## Hf(OEt)4 adsorbed on Si(100)-(2×1), with one OH and one H on each dimer, and every OH on the same side of the row, coverage 0.42 per nm², intact
r2SCAN+rVV10 results
remark: partly dissociated, with a bond stretched by over 18%; a bond of the surface opens
shortest Hf-O bond length between adsorbate and surface: 2.07 angstrom
shortest O-Si bond length between adsorbate and surface: 1.72 angstrom
O-H(surf)···O hydrogen bond length (shortest, H···O): 1.75 angstrom
maximum change in Hf–O bond length upon adsorption: 0.456 angstrom
maximum change in C–O bond length upon adsorption: 0.067 angstrom
largest change in C-C bond length on adsorption: -0.013 angstrom